Simulation summary

Al3Ba in Cmcm, compare: mixture / LDA against the same mixture / LDA energy relative to the mixture of competing phases: 34 meV/atom
scandium aluminate perovskite, compare: mixture / LDA against the same mixture / LDA energy relative to the mixture of competing phases: 3 meV/atom
Ru3Si2Th in P6/mmm, compare: mixture / LDA against the same mixture / LDA energy relative to the mixture of competing phases: 47 meV/atom
Ba2C6Th in C2/c, compare: mixture / LDA against the same mixture / LDA energy relative to the mixture of competing phases: 215 meV/atom